{"formula": "Sc4S(01-15) surface", "sg": "R-3m, No. 166", "xc": "r2SCAN+rVV10", "vacuum work function [eV]": 3.69}
{"formula": "Ca2HgN(10-12) surface", "sg": "P6_3/mmc, No. 194", "xc": "r²SCAN", "vacuum work function [eV]": 2.32}
{"formula": "Hf3Pd3Al2(041) surface", "sg": "Cmcm, No. 63", "xc": "r²SCAN", "vacuum work function [eV]": 4.22}
{"formula": "Ti3Si(101) surface", "sg": "P4_2/n, No. 86", "xc": "r²SCAN", "vacuum work function [eV]": 3.85}
{"formula": "Hf2CuSi4(021) surface", "sg": "Cmcm, No. 63", "xc": "r²SCAN", "vacuum work function [eV]": 4.64}
{"formula": "Zr2Fe3Si(21-30) surface", "sg": "P6_3/mmc, No. 194", "xc": "r²SCAN", "vacuum work function [eV]": 3.86}
{"formula": "Zr2NiCu(10-1) surface", "sg": "P2_1/m, No. 11", "case": "treated as non-magnetic", "xc": "r²SCAN", "vacuum work function [eV]": 3.63}
{"formula": "Pd2Bi(112) surface", "sg": "I4/mmm, No. 139", "xc": "r²SCAN", "vacuum work function [eV]": 4.24}
{"formula": "Ni4Pt5(211) surface", "sg": "I4/mmm, No. 139", "xc": "r²SCAN", "vacuum work function [eV]": 4.82}
{"formula": "Ti3Te2", "sg": "I4/mmm", "case": "(001) surface", "xc": "r2SCAN+rVV10", "vacuum work function [eV]": 4.14}
{"formula": "Ir2Si(111) surface", "sg": "Pnma, No. 62", "xc": "LDA", "vacuum work function [eV]": 5.30}
{"formula": "CaCu2Ge2(001) surface", "sg": "I4/mmm, No. 139", "xc": "r²SCAN", "vacuum work function [eV]": 2.88}
{"formula": "FeCd11As24", "sg": "C222", "case": "(001) surface", "xc": "r2SCAN+rVV10", "vacuum work function [eV]": 4.78}
{"formula": "Y3Ni2Zn9(100) surface", "sg": "Immm, No. 71", "case": "treated as non-magnetic", "xc": "r²SCAN", "vacuum work function [eV]": 4.09}
{"formula": "PrPt2Zn4(701) surface", "sg": "P4_2/mnm, No. 136", "xc": "r²SCAN", "vacuum work function [eV]": 3.65}
{"formula": "Nb3C(120) surface", "sg": "Pmmn, No. 59", "xc": "r²SCAN", "vacuum work function [eV]": 4.11}
{"formula": "LaMoGe3", "sg": "P63/mmc", "case": "(11-20) surface", "xc": "r²SCAN", "vacuum work function [eV]": 4.23}
{"formula": "Nb(321) surface", "xc": "r²SCAN", "vacuum work function [eV]": 4.09, "experiment": "Nb (bcc, Im-3m): work function = 4.01 eV"}
{"formula": "BaPd2Au3", "sg": "P6/mmm", "case": "(11-21) surface", "xc": "r²SCAN", "vacuum work function [eV]": 3.95}
{"formula": "W6Mo", "sg": "R-3", "case": "(21-31) surface", "xc": "r²SCAN", "vacuum work function [eV]": 4.79}
{"formula": "Hf5GaSn3", "sg": "P63/mcm", "case": "(10-11) surface", "xc": "r²SCAN", "vacuum work function [eV]": 3.97}
{"formula": "W2Tc3Al(103) surface", "sg": "P4/mmm, No. 123", "xc": "r²SCAN", "vacuum work function [eV]": 4.84}
{"formula": "Sc2Cu2Si3(041) surface", "sg": "Cmcm, No. 63", "xc": "r²SCAN", "vacuum work function [eV]": 3.54}
{"formula": "Zr3Si(001) surface", "sg": "P4_2/n, No. 86", "xc": "r²SCAN", "vacuum work function [eV]": 3.78}
{"formula": "V6Si5(110) surface", "sg": "Ibam, No. 72", "xc": "r²SCAN", "vacuum work function [eV]": 4.89}
{"formula": "Sc3AlC4(100) surface", "sg": "Immm, No. 71", "xc": "r²SCAN", "vacuum work function [eV]": 3.71}
{"formula": "DyPt2In(10-11) surface", "sg": "P6_3/mmc, No. 194", "xc": "r²SCAN", "vacuum work function [eV]": 3.39}
{"formula": "BiTe", "sg": "P-3m1", "case": "(0001) surface", "xc": "r2SCAN+rVV10", "vacuum work function [eV]": 4.66}
{"formula": "antiperovskite Lu3InN(210) surface", "xc": "r²SCAN", "vacuum work function [eV]": 3.49}
{"formula": "ThWSi2(110) surface", "sg": "Pnma, No. 62", "xc": "LDA", "vacuum work function [eV]": 3.99}
{"formula": "YHf3O", "sg": "Pm-3m", "case": "(111) surface", "xc": "r²SCAN", "vacuum work function [eV]": 3.87}
{"formula": "Cu24Al5(110) surface", "sg": "I-43m, No. 217", "xc": "r²SCAN", "vacuum work function [eV]": 4.57}